DFT results

revTPSS predicts that a sheet of BP (two layers, turned 180°, B over a hollow) has a valence band maximum below the vacuum level of 4.78 eV.